Simulation summary

The (010) facet of orthorhombic MnWSi2 (space group Amm2, No. 38) (film 7.5 angstroms in thickness) was studied in PBEsol (remark: doubtful), where its E_surf equals 2.9 J/m2.

The (110) surface of Ge (space group Ia-3) (9.7 Å film, hydrogen-capped) was studied in LDA, where its EA equals 3.8 eV.